Simulation summary

FeCo$_{5}$ (Cm) by SevenNet-0 (machine-learned potential) → mean atomic volume 11.0 Å3/atom
Cu, (111) film, about 8 Å thick, with Fe for the outermost Cu by DFT-PBEsol → average nearest-neighbor distance 2.522 Å, thickness d from the bottommost to the topmost atom 6.268 Å, distance from a substituted site to the nearest host atom in the film 2.547 Å
Si3CGe2 (Cm) by DFT-r2SCAN → density of electronic states g(E) within roughly 0.4 eV on either side of the Fermi level 0.090 states/eV per atom
YNaOS (11$\bar{2}$0) (P3m1), 4.2 Å film by DFT (LDA) (remark: doubtful: it includes the strain energy of another functional's geometry) → surface formation energy 0.52 J/m^2
Y2ScGaN4 (R3m) by PET-OMAD-S (machine-learned potential) (remark: without LO-TO splitting) → top zone-centre optical mode 624 1/cm
Nb$_{2}$CN (11$\bar{2}$0) (P3m1), 6.6 Å film by DFT-PBE → average nearest-neighbor distance 1.990 Å, separation of the film's two opposite outermost atomic planes 4.994 Å, separation of the closest pair of atoms 1.949 Å
Sb$_{4}$Se$_{3}$Te$_{3}$ (Cm), free-standing 2D crystal, 1 layer by HSE06+D3(BJ) → calculated direct gap E$_{g}$,dir 1.248 eV
β-Ge3N4 (P63/m) by GLLB-SC → calculated direct gap E$_{g}$,dir 3.958 eV
SbIn2Bi3 (P-6m2) by DFT-r2SCAN → density of electronic states g(E) within roughly 0.4 eV on either side of the Fermi level 0.527 states/eV per atom
SnPtS$_{4}$ (C2/m), free-standing 2D crystal, 2 layers by r2SCAN+D3(BJ) → hole effective mass (harmonic mean over directions) 0.448 m0
FeCoB$_{2}$ (100) (Pmn2$_{1}$), 9.0 Å film by DFT-PBE → calculated energy gap 0.00 eV
titanium aluminide (P$\bar{6}$m2), neutral Al-on-Ti antisite (Al$_{\mathrm{Ti}}$), 36-atom cell by DFT-PBEsol → mean outward NN displacement Δr around the defect 0.043 Å, largest displacement of a host atom 0.054 Å